| Compound | Symmetry | Case | Functional | Remark | Result |
|---|---|---|---|---|---|
| the gas-phase reaction Ru(EtCp)(dmpd) + HF → Ru(EtCp)F + Hdmpd | - | dmpd: 2,4-dimethylpentadienyl | PBE0-D3(BJ) | - | absolute wavenumber of the transition state's imaginary normal mode 426 cm⁻¹; RTS(F-H) for bond breaking 1.087 Å; RTS(Ru-C) for bond breaking 3.475 Å; C-H distance of the forming bond at the TS 1.471 Å; Ru-F distance of the forming bond at the TS 2.180 Å |
| vacuum-separated HfO2 (001) slab containing 5 cation planes and constructed from the nonpolar orthorhombic structure (space group Pbcn) | - | indexed on a 4.9 × 5.7 × 5.2 Å cell, bare | r2SCAN+rVV10 | not checked against measurements | specific surface energy (mean of both faces) 2.03 J m⁻²; relative energy with the bulk monoclinic (P21/c) phase set to zero 828.3 meV per cation; bulk energy of the parent phase with respect to monoclinic P21/c bulk 120.4 meV per cation; abs. face-to-face vacuum-level offset 0.00 eV |
| cubic Dy2O3 | - | molybdenum in an interstitial position | r2SCAN | the spin is unsure; a lower state may be missing | no. of unpaired e⁻ (charge +6) 0.0; no. of unpaired e⁻ (charge +5) 1; no. of unpaired e⁻ (charge +4) 2; no. of unpaired e⁻ (charge +3) 3; no. of unpaired e⁻ (charge +2) 2; no. of unpaired e⁻ (charge +1) 1 |
| gas-phase protonolysis TS for TiI4 + N2H4 → Ti(NH2NH)I3 + HI | - | singlet path, step 2 of 2 | ωB97X-D3(BJ) | - | H–I separation for the bond created by the reaction 1.79 Å; Mayer bond order of the new H–I bond made by the reaction 0.72 |
| skutterudite IrP3 | - | - | rev-vdW-DF2 | not checked against measurements | formation free energy at 200 °C with harmonic phonons, referenced to solid Ir and black phosphorus -0.616 eV/atom; formation free energy at 300 °C with harmonic phonons, referenced to solid Ir and black phosphorus -0.609 eV/atom; formation free energy at 400 °C with harmonic phonons, referenced to solid Ir and black phosphorus -0.601 eV/atom |
| gas-phase electron-impact dissociative ionization e + MgBr(NH2) → Mg(NH2)⁺ + Br + 2e | - | - | r2SCAN-D4//ωB97X-D3(BJ) | not checked against measurements | thermodynamic threshold energy at 0 K 11.39 eV |
| Ru(EtCp)2 adsorbed on Ru(0001) precovered with 0.6 (EtCp) per nm² | - | 1.59 nm² cell | rev-vdW-DF2 | - | d(C_ads–Ru_surf), shortest 2.36 Å; d(H_ads–Ru_surf), shortest 1.98 Å; longest carbon-carbon bond length in the adsorbate 1.53 Å; longest ruthenium-carbon bond length in the adsorbate 2.24 Å; C–H bond distance in the adsorbate 1.14 Å |
| AlH3I* → AlH2I* + H* on Al/Sc-terminated Al3Sc(111) | - | - | RPBE//rev-vdW-DF2 | this method puts whole depositions too far uphill; a pose with a barely broken bond is lower | reaction energy at infinite separation of the adsorbed species -0.60 eV |
| one Re atom on free-standing monolayer h-BN with a six-atom hole (one ring) whose 6 rim atoms each carry one H | - | - | r2SCAN+rVV10 | this method missed its lab check; the path didn't fully converge; a second code binds it more weakly | energy at the top of the pass-through barrier, relative to the atom far from the sheet -0.22 eV |
| 2H-WS2 | P63/mmc | Si on W's site | r2SCAN+rVV10 with HSE06 band edges | - | E(0/-1) - E_VBM 0.50 eV; E_CBM - E(0/-1) 1.08 eV; E(-1/-2) - E_VBM 0.87 eV; E_CBM - E(-1/-2) 0.71 eV |
| process H2O + Si(OH)2(GeH3)2 → Si(OH)3(GeH3) + GeH4 in the aqueous phase | - | undissociated molecules at 1 mol/L in pure water, no explicit solvent | ωB97M-V/C-PCM//B3LYP-D4 | checked against only a few measurements | Gibbs free energy of reaction at 25 °C -114.1 kJ mol⁻¹ |
| gas-phase reaction Ir(iPr-amd)(CO)2 + NH3 → Ir(NH2)(CO)2 + HiPr-amd | - | iPr-amd: N,N'-diisopropylacetamidinato | ωB97M-V//PBE0-D3(BJ) | not checked against measurements | ΔH_298K for the reaction 132.9 kJ mol⁻¹; reaction Gibbs energy, ΔrG, at T = 298 K and p = 1 bar 122 kJ mol⁻¹; reaction Gibbs energy, ΔrG, at T = 500 K and p = 1 bar 113 kJ mol⁻¹; reaction Gibbs energy, ΔrG, at T = 700 K and p = 1 bar 102 kJ mol⁻¹ |
| W replacing Ga near the interface of an amorphous HfO2 layer on amorphous InGa3Zn2O8 | - | 4.0 Å into the amorphous InGa3Zn2O8 from interface 1 | r2SCAN | one site in one model; one charge is only metastable; the glass itself may hold the carrier; includes a wider rearrangement of the stack; the same calculation in HSE06 missed its lab check | (+3/+2) charge transition level above the VBM of amorphous InGa3Zn2O8 2.28 eV |
| β-Si3N4 (0001) facet functionalized with NH2 at 6.0/nm² and NH at 6.0/nm² | - | C atom (in C2F3O2, which has no bond to the surface; bonded to 2 O and C) of reacted CF3COOH (split into C2F3O2 (with no bond to the surface) and H (on N)), coverage 0.67 per nm² | r2SCAN ΔSCF on r2SCAN+rVV10 geometries | its lab check passed, but had no case like this; other products may be lower; less sure, as electrons probably drifted into a level that the hole pulls down | C 1s XPS binding energy referred to the vacuum level of the surface before adsorption and calibrated to a single measured peak 292.39 eV |
| amorphous InGaZnO4 quenched at 3 K/ps | - | O atom (bonded to 3 In and 1 Zn; 3.29 Å from the defect) at interstitial H (charge -1; as H on metal; nearest metals In at 1.8 Å, Ga at 1.9 Å, Ga at 2.5 Å, Ga at 2.8 Å and In at 3.8 Å) | LAK on r2SCAN geometries | such values missed their lab check; a learned potential made the glass; usually not the lowest form at this charge; includes a lasting rearrangement of the glass | ¹⁷O QCC (C_Q) -2.76 MHz |
| the reaction Ti(CH3CH(CH3)O)4(g) + 27/11 Al(CH3)3(g) → TiAl(s) + 16/11 Al(CH3CH(CH3)O)(CH3)2(g) + 28/11 CH3CHCH2(g) + 7/11 CH3CCH(g) + 28/11 CO(g) + 147/22 H2(g) | - | - | ωB97M(2) with measured sublimation enthalpies and rev-vdW-DF2's formation energy of the solid | the same calculation in ωB97M-V missed its lab check | enthalpy change of the reaction at 298 K 9.14 eV |
| near-interface interstitial H atom in the pseudomorphic Al0.25Ga0.75N-on-GaN(0001) stack | - | 5.2 Å into the Al0.25Ga0.75N from interface 2, the N face, (000-1), of GaN against Al0.25Ga0.75N, bonded to 1 Ga + 1 N at charge +1, bonded to 3 Ga at charge -1 | r2SCAN | one site in one model; one charge is only metastable; the same calculation in HSE06 missed its lab check | thermodynamic charge transition level ε(+1/0) referenced to the GaN valence band maximum 2.93 eV |
| substitutional O at the Zr site 4.3 Å below the Si-terminated ZrSi2(021) surface | - | axes c < a < b, O relaxes off the site | rev-vdW-DF2 | this method missed its lab check on pure metals | ΔE for host + H2O(g) → host with O replacing one Zr + H2(g) + Zr(s) 3.97 eV; segregation energy ΔE_seg referenced to a like site 4.6 Å beneath the surface (negative values favour this site) -0.15 eV |
| t-Hf0.5Zr0.5O2 (112) slab in vacuum (P42/nmc, 8 cation layers) | - | indexed on a 3.6 × 3.6 × 5.2 Å cell, Hf and Zr in alternate planes, in-plane lattice relaxed, with areas as cut, bare | r2SCAN+rVV10 | not checked against measurements | bulk energy of the parent phase with respect to monoclinic P21/c bulk 94.9 meV per cation |
| amorphous In-Zn-O with In:Zn = 1:5 | - | Zn atom (bonded to 4 O; 3.63 Å from the defect) at interstitial H (charge -1; as a hydroxyl; nearest metals Zn at 2.3 Å, Zn at 2.3 Å, Zn at 2.6 Å, Zn at 2.7 Å and Zn at 2.9 Å) | r2SCAN | such values missed their lab check; a learned potential made the glass; it may ionize in a larger cell; metals trap two of the electrons, and in HSE06 such forms are almost never as stable as charge +1 | C_Q (e²qQ/h) of ⁶⁷Zn 19.3 MHz; asymmetry parameter η of the electric field gradient tensor 0.76 |
| clean (110)-oriented NiAl surface | - | surface Ni atom (bonded to 6 Al and 4 Ni, and to Ta of the adsorbate; 0.1 Å below the adsorbate-free surface's top heavy atom) beside intact adsorbed TaF5, coverage 1.08 per nm² | RPBE ΔSCF on r2SCAN+rVV10 geometries | its lab check passed, but had no case like this | Fermi-referenced Ni 2p3/2 XPS binding energy calibrated to a single measured peak 853.32 eV; EB(Ni 2p3/2) − EB(substrate Ni 2p3/2) 0.45 eV |
| aqueous cleavage of the Si-O bond of SiF-O at a corner of the cage Si4O6, whose other corners bear H (a cluster model of SiO2) by H3PO4 | - | 3 further explicit waters, etchant at 1 mol/L, associative path | PBE0-D3(BJ)/SMD//B3LYP-D4 | this method missed its lab check | free energy of the Si–O bond-breaking transition state TS4 relative to the isolated reactants at 25 °C 26.4 kJ mol⁻¹; relative Gibbs energy of the post-reaction complex (25 °C, separated reactants as zero) -68.6 kJ mol⁻¹ |
| silicon (100)-(2×1) with a single chlorine on each dimer atom | - | etch step (*Si)2(*SiCl)Si• + C2F6(g) → (*Si)2(*SiCl)SiF + CF3(CF2)(g) (the dangling bond taking F from C2F6), 1.18 nm² cell | transition-state theory on HSE06-D3(BJ)//r2SCAN+rVV10 with a ωB97M-V cluster correction | r2SCAN+rVV10 missed its lab check on barriers; semilocal DFT tends to lower or remove radicals' barriers | log10 of the rate per vacant site in s⁻¹ for barrier crossing from the gas phase, 1 Torr and 25 °C -18.3; log10 of the rate per vacant site in s⁻¹ for barrier crossing from the gas phase, 1 Torr and 250 °C -9.4; log10 of the rate per vacant site in s⁻¹ for barrier crossing from the gas phase, 1 Torr and 600 °C -4.4; log10 of the first-order rate constant in s⁻¹ for reaction of the adsorbed reactant at 25 °C -9.6; log10 of the first-order rate constant in s⁻¹ for reaction of the adsorbed reactant at 250 °C 0.1 |
| cubic diamond (C) | - | nickel on a lattice site, net spin 3 μB at charge -1 and 2 μB at charge -2 | DD-r2SCAN | such values missed their lab check | vertical transition energy for radiative electron capture, initial charge state -1 0.55 eV; E_opt (vertical), electron photoionization to the conduction band from charge -2 0.96 eV; vertical emission energy for radiative hole capture at charge state -2 4.63 eV; Franck-Condon photoionization energy for hole release from charge -1 5.04 eV |
| gas-phase dissociation PtMe3 → PtMe2 + CH3 | - | - | B2GP-PLYP-D3(BJ)//ωB97X-D3(BJ) | not checked against measurements | bond dissociation energy at 0 K 1.20 eV |
| gaseous Co(SiCl3)(CO)3 | - | name: tricarbonyl(trichlorosilyl)cobalt | ωB97M-V//ωB97X-D3(BJ) | not checked against measurements | vertical electron affinity 1.08 eV |
| the aqueous cleavage of the Si-N bond of SiF3-NHSiH3 (a cluster model of silicon nitride) by HF2⁻ with NH4⁺ | - | 3 further explicit waters, etchant at 1 mol/L, its parts already together, associative path | r2SCAN-D4/SMD//B3LYP-D4 | this method missed its lab check | ΔG of the reactant complex vs. separated reactants (25 °C) 23.1 kJ mol⁻¹; ΔG for forming the first intermediate, an adduct, from the separate reactants at 25 °C -21.1 kJ mol⁻¹; Gibbs free energy change from the isolated reactants to the second transition state (involving 2 H transfers) at 25 °C -3.8 kJ mol⁻¹; relative free energy at 25 °C of the adduct formed as the second intermediate, with the sum of the isolated reactants set to zero -12.1 kJ mol⁻¹; free energy of the Si–F bond-forming transition state TS3 relative to the isolated reactants at 25 °C -4.9 kJ mol⁻¹; G(INT3, adduct) − G(separated reactants) at 25 °C -84.6 kJ mol⁻¹ |
| the reaction HCN* → CN* + H* on Si/Ti-terminated Ti5Si3(0001) | - | - | harmonic transition-state theory on optB88-vdW//rev-vdW-DF2 | the same calculation in rev-vdW-DF2 missed its lab check on barriers; the program warned about an electronic state; its magnetic state may differ from rev-vdW-DF2's | log₁₀(k_−1/s⁻¹), reverse step, per site with θ = 1 for each reacting adsorbate, T = 300 °C -3.4 |
| Al at the symmetric Σ5 (310)[001] tilt GB in Mo (bcc) | - | substituting for Mo, 3.19 solute atoms per nm² | r2SCAN + Landauer transport | this method missed its lab check on pure metals' clean boundaries; may not be converged | segregation-induced change in GB specific resistance 0.327 fΩ m²; area-specific resistance 0.995 fΩ m²; mean probability of electron backscattering at the interface 55.0 %; specific Landauer conductance (per unit area) 0.5524 ×10¹⁵ S/m² |
| CHCHCHCC* → CHCHCH* + C2* on the Si-terminated (10-11) surface of hexagonal MoSi2 | - | - | RPBE//rev-vdW-DF2 | not checked against measurements | reaction energy at infinite separation of the adsorbed species 0.78 eV |
| wurtzite AlN with 16.7% In and 16.7% Gd on the cation sublattice | - | stress-free, one quasi-random Al32In8Gd8N48 cell | r2SCAN+rVV10 | - | cell volume per cation 24.58 Å^3; lattice constant ratio (c/a) 1.588; average internal structural parameter u 0.3840 |
| pair of neutral Ni and W atoms in vacuum | - | lowest electronic state found, spin-unrestricted | scalar-relativistic r2SCAN | - | expectation value of S² at a separation of 1.4 Å 6.03; expectation value of S² at a separation of 1.5 Å 6.03; expectation value of S² at a separation of 1.6 Å 6.03; expectation value of S² at a separation of 1.8 Å 6.04; expectation value of S² at a separation of 2 Å 6.10 |